Q: What does DFT (PBE) give for Be15 Mn8 V6 [#225]?
A: The lattice parameter along the a axis is 10.49 angstrom.